a-Ta0.7Sm0.3O2.2/4H-SiC interface by r2SCAN with hybrid band edges (remark: a learned potential made the glass; 4f levels left out) → valence band offset ΔEv (positive if lower in Ta0.7Sm0.3O2.2) 2.277 eV
YSb on a Si(110) substrate by DFT-r2SCAN → specific interfacial energy 1.02 J/m²
Cr3Ge on β-Ga2O3(001) by DFT-r2SCAN → specific interfacial energy 2.06 J/m²
Au5Sn on a Ge(110) substrate by r2SCAN with HSE06 band edges (remark: this method failed its lab check) → Schottky barrier height for electrons 0.67 eV, Schottky barrier height for holes -0.02 eV
interface between crystalline Zr3Nb and a-Al2O3, interfacial oxygen 2 nm⁻² by DFT-r2SCAN (remark: a learned potential made the glass; this method failed its lab check) → WF_eff 3.934 eV
SrCN2(01-12) [R-3m]/Ba2ZnO3(001) [C2/c] interface by r2SCAN+rVV10 → work of interfacial separation 0.83 J/m², d_min (film–substrate) 2.40 Å, dipole-induced potential shift at the interface 0.48 eV
TaAl3 on a BP(110) substrate by DFT-r2SCAN → specific interfacial energy 1.90 J/m²
W0.5Mo0.5Te2/WSSe van der Waals heterostructure by r2SCAN+rVV10 with HSE06 band edges → conduction band offset ΔEc (positive if lower in WSSe) -0.321 eV
interface between crystalline Nb3Pd and a-HfO2 by DFT-r2SCAN (remark: a learned potential made the glass; this method failed its lab check) → WF_eff 4.012 eV
SrAgP(0001) [P6_3/mmc]/Nd2O3(01-11) [P-3m1] interface by r2SCAN+rVV10 → work of interfacial separation 0.54 J/m², d_min (film–substrate) 2.54 Å, dipole-induced potential shift at the interface -0.35 eV
Hf3Si2 on a Si(100) substrate, with interfacial Bi by DFT-r2SCAN → specific interfacial energy 1.34 J/m²
crystalline Ir on amorphous HfSiO4 with 4.5 O/nm² between them by r2SCAN with HSE06 band edges (remark: a learned potential made the glass; doubtful) → Schottky barrier height for holes 2.927 eV